DFT results

amorphous GaZnO_x (Ga/Zn = 5/1), Ga atom (bonded to 5 O; 3.26 Å from the defect) at an O vacancy holding two H (charge 0; as two H on metals; the missing O was bonded to 3 Ga; nearest metals Ga at 1.8 Å, Ga at 2.1 Å, Ga at 2.2 Å, Ga at 3.1 Å and Zn at 3.4 Å); LAK on r2SCAN geometries (remark: such values missed their lab check; a learned potential made the glass); gallium-71 quadrupolar coupling C_Q: -13.0 MHz
amorphous In-Ga-Zn oxide (In:Ga:Zn = 1:4:1), Ga atom (bonded to 5 O; 2.49 Å from the defect) at interstitial H (charge -1; as a hydroxyl; nearest metals Ga at 2.5 Å, Zn at 2.7 Å, In at 2.7 Å, Ga at 3.0 Å and In at 3.0 Å); HSE06 on r2SCAN geometries (remark: such values missed their lab check; a learned potential made the glass; it may ionize in a larger cell; metals trap two of the electrons, and in HSE06 such forms are almost never as stable as charge +1; includes a lasting rearrangement of the glass); gallium-71 quadrupolar coupling C_Q: 15.3 MHz